an O vacancy near the interface of HfO2/SiO2 on Si0.75Ge0.25(001) strained to Si, 1.3 Å into the amorphous SiO2 from interface 1, the upper (001) face of Si0.75Ge0.25 against SiO2, at a site bonded to 2 Si; HISS (remark: one site in one model; a metastable level in HSE06; not converged with the cell's size; the same calculation in HSE06 missed its lab check); trap energy E_T − E_V for the +2/+1 transition, with respect to the Si0.75Ge0.25 valence band 0.23 eV